| Formula | Symmetry | System | Functional | Remark | Number of unpaired electrons in the +4 charge state | Number of unpaired electrons in the +3 charge state | Number of unpaired electrons in the +2 charge state | Number of unpaired electrons in the +1 charge state | Number of unpaired electrons in the 0 charge state |
|---|---|---|---|---|---|---|---|---|---|
| Hf3ZrO8 | I-42m | interstitial Zr | r²SCAN with HSE06 band edges | further charges may be stable | 0.00 | 1 | 0.00 | 1 | 0.00 |